Calculated properties

Task: estimate the HSEsol result for SrIBr (P4/nmm).
Answer: cell volume per atom 33.5 Å³/atom

Q: What does r2SCAN+rVV10 give for AlKAs2S5 (C2)?
A: The net spin moment is 0.00 μB/atom.

Task: estimate the r2SCAN+rVV10 result for ThOS (P4/nmm).
Answer: net spin moment 0.00 μB/atom

Q: What does r²SCAN give for Pt4Rh4B (I4/mmm)?
A: The cell volume per atom is 13.9 Å³/atom.

Q: What does r2SCAN+U give for Fe9Zn3O16 (P-4m2)?
A: The volumetric mass density is 5.24 g/cm³ and the energy above the lowest-energy combination of other phases is 4 meV per atom.

Q: What does r²SCAN give for Cu9K2S6 (P-31m)?
A: The cell volume per atom is 24.6 Å³/atom.

Task: estimate the r²SCAN result for Au2BaP4 (Fddd).
Answer: volumetric mass density 6.67 g/cm³ and energy of cohesion 3.79 eV atom⁻¹

Task: estimate the r2SCAN+U result for RhNiK2O6 (C2/c).
Answer: maximum on-site magnetic moment 1.01 μB, magnetic polarization J 0.00 T and E(lowest non-FM order) − E(FM) -17 meV per magnetic atom